| Compound | Symmetry | experiment | Functional | Result |
|---|---|---|---|---|
| YTl2 | Imma | - | r2SCAN | crystallographic density Dx 10.06 g cm⁻³; energy relative to competing phases 110 meV per atom; atomization energy per atom 3.03 eV atom⁻¹; total DOS at the Fermi energy 0.65 per eV per atom |
| rhombohedral Mn9O8Cl2 | #166 | - | r²SCAN+U | crystallographic density Dx 4.82 g cm⁻³; energy relative to competing phases 51 meV per atom |
| tetragonal Ba2Ge2VO7Cl | #100 | - | r²SCAN+U | crystallographic density Dx 4.84 g cm⁻³ |
| rhombohedral CoAl3O6 | #146 | - | r²SCAN+U | crystallographic density Dx 4.60 g cm⁻³; energy relative to competing phases 18 meV per atom |
| monoclinic Cr2VS4 | #12 | - | r²SCAN+rVV10 | crystallographic density Dx 4.07 g cm⁻³; energy relative to competing phases -34 meV per atom; atomization energy per atom 4.71 eV atom⁻¹ |
| MnRh2P | Fm-3m | - | r2SCAN | crystallographic density Dx 9.05 g cm⁻³; energy relative to competing phases 294 meV per atom; atomization energy per atom 4.78 eV atom⁻¹; total DOS at the Fermi energy 0.30 per eV per atom |
| monoclinic Na3NiF6 | #12 | - | r²SCAN+U | crystallographic density Dx 3.27 g cm⁻³; energy relative to competing phases 48 meV per atom |
| Cu2GeSe3 | C2 | Cu2GeSe3 (tetragonal): density = 5.63 g/cm³ (calculated from X-ray cell) | r2SCAN | crystallographic density Dx 5.54 g cm⁻³; energy relative to competing phases 59 meV per atom; atomization energy per atom 3.46 eV atom⁻¹; total DOS at the Fermi energy 0.34 per eV per atom |
| rhombohedral ordered LaIn0.5Al0.5O3 | #148 | - | r2SCAN | crystallographic density Dx 6.88 g cm⁻³; energy relative to competing phases 44 meV per atom; atomization energy per atom 6.25 eV atom⁻¹ |
| tetragonal YSb2O4Cl | #123 | - | r2SCAN | crystallographic density Dx 5.73 g cm⁻³; atomization energy per atom 4.94 eV atom⁻¹ |
| CsGaSe2-mC16 | #15 | - | r²SCAN+rVV10 | crystallographic density Dx 4.50 g cm⁻³; atomization energy per atom 3.46 eV atom⁻¹ |
| tetragonal CsGaCl4 | #141 | - | PBE | crystallographic density Dx 2.27 g cm⁻³; energy relative to competing phases 23 meV per atom; atomization energy per atom 3.07 eV atom⁻¹ |
| tetragonal KInTe2 | #140 | - | r2SCAN | crystallographic density Dx 4.83 g cm⁻³; energy relative to competing phases -76 meV per atom; atomization energy per atom 2.84 eV atom⁻¹ |
| trigonal Yb3CdIn2 | #164 | - | r2SCAN | crystallographic density Dx 8.94 g cm⁻³; energy relative to competing phases 4 meV per atom; atomization energy per atom 2.55 eV atom⁻¹; total DOS at the Fermi energy 0.96 per eV per atom |
| CuNb4N5 | P-6m2 | - | r2SCAN | crystallographic density Dx 7.38 g cm⁻³; energy relative to competing phases 192 meV per atom; atomization energy per atom 6.30 eV atom⁻¹; total DOS at the Fermi energy 0.59 per eV per atom |
| CsRb2Cl3 | I4/mmm | - | r²SCAN+rVV10 | crystallographic density Dx 3.03 g cm⁻³; energy relative to competing phases 27 meV per atom; atomization energy per atom 3.34 eV atom⁻¹ |
| CoPS | Pca21 | CoPS (pyrite-type derivative): density = 5.08 g/cm³ (298 K, tetragonal, X-ray density) | r2SCAN | crystallographic density Dx 5.13 g cm⁻³; energy relative to competing phases -90 meV per atom; atomization energy per atom 4.30 eV atom⁻¹ |
| rhombohedral Mn3WO6 | #146 | - | r²SCAN+U | crystallographic density Dx 6.41 g cm⁻³; energy relative to competing phases 9 meV per atom |
| LuTl2 | I4/mmm | - | r2SCAN | crystallographic density Dx 12.17 g cm⁻³; energy relative to competing phases 163 meV per atom; atomization energy per atom 2.91 eV atom⁻¹; total DOS at the Fermi energy 0.72 per eV per atom |
| monoclinic ordered Cs0.5Rb0.5CrBr3 | #7 | - | r²SCAN+rVV10 | crystallographic density Dx 4.30 g cm⁻³; atomization energy per atom 3.23 eV atom⁻¹ |
| monoclinic Li2CoInO4 | #12 | - | r²SCAN+U | crystallographic density Dx 5.53 g cm⁻³; energy relative to competing phases 49 meV per atom |
| tetragonal LiBiPd2O4 | #129 | - | PBE | crystallographic density Dx 7.60 g cm⁻³; energy relative to competing phases -58 meV per atom; atomization energy per atom 4.04 eV atom⁻¹ |
| Cs2ThF6 | C2/m | - | PBEsol | crystallographic density Dx 5.35 g cm⁻³ |
| triclinic Rb3As7 | #1 | - | r²SCAN+rVV10 | crystallographic density Dx 3.68 g cm⁻³; atomization energy per atom 2.80 eV atom⁻¹ |
| monoclinic Li2EuYO4 | #4 | - | r2SCAN | crystallographic density Dx 4.94 g cm⁻³; energy relative to competing phases 26 meV per atom; atomization energy per atom 5.52 eV atom⁻¹ |
| trigonal BaNi(TeO3)2 | #147 | - | r²SCAN+U | crystallographic density Dx 4.57 g cm⁻³; energy relative to competing phases 272 meV per atom |
| cubic Laves phase GdFe2 | - | - | r2SCAN | crystallographic density Dx 8.88 g cm⁻³; energy relative to competing phases 2 meV per atom; atomization energy per atom 4.45 eV atom⁻¹; total DOS at the Fermi energy 0.85 per eV per atom |
| SrBr2 | C2/m | SrBr2 (P4/n): cohesive energy = 3.83 eV per atom (heats of formation); SrBr2 (tetragonal, P4/n): density = 4.216 g/cm³ (298 K) | r2SCAN | crystallographic density Dx 3.84 g cm⁻³; atomization energy per atom 3.89 eV atom⁻¹ |
| rhombohedral CrMoO3 | #148 | - | r²SCAN+U | crystallographic density Dx 6.02 g cm⁻³; energy relative to competing phases 2 meV per atom |
| α-CeAl3 | #194 | density = 4.297 g/cm³ (X-ray density) | PBE | crystallographic density Dx 4.44 g cm⁻³; energy relative to competing phases -29 meV per atom; atomization energy per atom 4.08 eV atom⁻¹; total DOS at the Fermi energy 1.23 per eV per atom |
| cubic LuCu3O4 | #223 | - | r2SCAN | crystallographic density Dx 8.32 g cm⁻³; energy relative to competing phases 99 meV per atom; atomization energy per atom 5.00 eV atom⁻¹; total DOS at the Fermi energy 0.34 per eV per atom |
| K2ReF6 | P-3m1 | - | r2SCAN | crystallographic density Dx 4.68 g cm⁻³; energy relative to competing phases -51 meV per atom; atomization energy per atom 4.39 eV atom⁻¹ |